DFT results

Within PBE, CaCO3 (Pnma) (+2% uniaxial strain along [001]) (remark: doubtful) is found to have a harmonic mean of the directional hole effective masses of 2.886 m_0.

Mg2ZnO3 (P-3m1, trigonal) ([0001] axis strained uniaxially by -0.8%) was studied in r2SCAN+D4, where its harmonic mean of the directional hole effective masses equals 1.114 m_0, its E_strain equals 0.592 meV per atom and its uniaxial stress (+ tensile, − compressive) equals -2.553 GPa.

Within PBE, a two-dimensional (2D) nanosheet of PtPdSe2S2 (isotropic in-plane strain of -0.8%) (remark: doubtful) is found to have a harmonic mean of the directional hole effective masses of 1.058 m_0.

KTlF4 (I4/mcm, tetragonal) was studied in PBEsol+D3(BJ) (remark: doubtful), where its harmonic mean of the directional hole effective masses equals 3.668 m_0.

Within WC, a two-dimensional (2D) nanosheet of HfO2 is found to have a harmonic mean of the directional hole effective masses of 1.637 m_0.

Measurements on unstrained SiC (6H, P63mc) find a hole mass of 1 m_e. moissanite-6H (SiC) (-2% equibiaxial strain in (0001)) was studied in GFN1-xTB (tight binding), where its harmonic mean of the directional hole effective masses equals 1.029 m_0, its E_strain equals 14.38 meV per atom and its average in-plane stress (σxx + σyy)/2 (tensile > 0) equals -10.52 GPa.

Sc2Ga2AlN5 (C2/m, monoclinic) (constrained to the Sc2In2AlN5 lattice) was studied in mBJ, where its harmonic mean of the directional hole effective masses equals 0.596 m_0.

SrHfO3 (R3m, rhombohedral) (constrained to the SrTiO3 lattice) was studied in LDA (VWN), where its harmonic mean of the directional hole effective masses equals 0.736 m_0.

Within LDA, cubic perovskite SrTiO3 (-1% equibiaxial strain in (001)) (remark: doubtful) is found to have a harmonic mean of the directional hole effective masses of 1.185 m_0.

Within LDA+U, Ca3SnTi2O9 (Cmmm, orthorhombic) is found to have a harmonic mean of the directional hole effective masses of 1.166 m_0.

Within PBEsol, CuPt-type In0.5Ga0.5P ([0001] axis strained uniaxially by +1%) is found to have a harmonic mean of the directional hole effective masses of 0.154 m_0, an E_strain of 0.865 meV per atom and a uniaxial stress (+ tensile, − compressive) of 1.311 GPa.

Within r2SCAN, RuAsP (Pmn21, orthorhombic) is found to have a harmonic mean of the directional hole effective masses of 0.320 m_0.

La2ZnTiO6 (Fm-3m) was studied in PBEsol (remark: doubtful), where its harmonic mean of the directional hole effective masses equals 0.759 m_0.

GeSnO3 (Amm2) was studied in PBE, where its harmonic mean of the directional hole effective masses equals 1.775 m_0.

Within r2SCAN, YNbO4 (P-4m2, tetragonal) is found to have a harmonic mean of the directional hole effective masses of 1.370 m_0.

Within RPBE, Ba4GaTaO8 (C2/m, monoclinic) is found to have a harmonic mean of the directional hole effective masses of 3.448 m_0.

A sheet of WMoS4 (-0.5% biaxial strain in its plane) was studied in GLLB-SC (remark: doubtful), where its harmonic mean of the directional hole effective masses equals 0.470 m_0.

Within PBEsol, Zn3S2Se (P3m1, trigonal) (+1.5% equibiaxial strain in (0001)) is found to have a harmonic mean of the directional hole effective masses of 0.362 m_0, an E_strain of 3.659 meV per atom and an average in-plane stress (σxx + σyy)/2 (tensile > 0) of 2.155 GPa.

Within PBE, TiWO5 (I4mm, tetragonal) (constrained to the SnWO5 lattice) (remark: doubtful) is found to have a harmonic mean of the directional hole effective masses of 1.579 m_0.

Within PBE, BaSrHf2O6 (P4/mmm, tetragonal) (-1.6% equibiaxial strain in (110)) is found to have a harmonic mean of the directional hole effective masses of 1.163 m_0.

Within PBEsol, Pb2ScNbO6 (P4/mmm, tetragonal) (remark: doubtful) is found to have a harmonic mean of the directional hole effective masses of 0.458 m_0.

InNbCS (R3m) was studied in PBEsol (remark: doubtful), where its harmonic mean of the directional hole effective masses equals 0.274 m_0.

pyrochlore In2Ge2O7 (+2% equibiaxial strain in (001)) was studied in r2SCAN (remark: doubtful), where its harmonic mean of the directional hole effective masses equals 1.743 m_0.

Within PBE, SiO2 (P6222) (remark: doubtful) is found to have a harmonic mean of the directional hole effective masses of 2.847 m_0.

K2Te (Fm-3m, cubic) was studied in r2SCAN+D3(BJ) (remark: doubtful), where its harmonic mean of the directional hole effective masses equals 7.477 m_0.

KScSn2O6 (Pmm2, orthorhombic) (-1.5% equibiaxial strain in (010)) was studied in PBE (remark: doubtful), where its harmonic mean of the directional hole effective masses equals 2.946 m_0.

Within MS2, Sn4AsF4Cl (Cm, monoclinic) is found to have a harmonic mean of the directional hole effective masses of 0.421 m_0.

A two-dimensional (2D) nanosheet of ordered MoS0.5Se1.5 (isotropic in-plane strain of +0.8%) was studied in PBEsol, where its harmonic mean of the directional hole effective masses equals 0.623 m_0, its E_strain equals 1.532 meV per atom and its average in-plane stress (tensile positive) equals 1.166 N/m.

Ge3Hf3N8 (Pm, monoclinic) was studied in r2SCAN (remark: doubtful), where its harmonic mean of the directional hole effective masses equals 2.308 m_0.

Within rev-vdW-DF2, ScBN2 (Aem2, orthorhombic) (constrained to the GaBN2 lattice) (remark: doubtful) is found to have a harmonic mean of the directional hole effective masses of 1.339 m_0.

ordered MgS0.5Se0.5 (P4/mmm, tetragonal) ([110] axis strained uniaxially by +1.5%) was studied in LDA, where its harmonic mean of the directional hole effective masses equals 0.389 m_0.

Within PBE, Pb2LaVO6 (Pmm2, orthorhombic) is found to have a harmonic mean of the directional hole effective masses of 0.865 m_0.